When the reaction O-H* + SiPh(OMe)3 → O-SiPh(OMe)2* + MeOH (SiPh(OMe)3 = trimethoxy(phenyl)silane) on SiOCH, modeled as methylated amorphous SiO<sub>2</sub> with 2.8 Si-CH<sub>3</sub> and 1.4 OH per nm² (supercell area of 1.45 nm²) is calculated with r²SCAN+rVV10 (remark: one patch of a glass that a learned potential made; the slab may have a lower form), the Si–O bond length of the newly formed bond in the product is 1.62 Å.

We ran r²SCAN+rVV10 on the reaction O-H* + SiMe3Cl → O-SiMe3* + HCl (SiMe3Cl = chlorotrimethylsilane) on a-HfO<sub>2</sub> (6.7 OH/nm²) (supercell area of 1.19 nm²) (remark: one patch of a glass that a learned potential made) and found that its Si–O bond length of the newly formed bond in the product is 1.64 Å.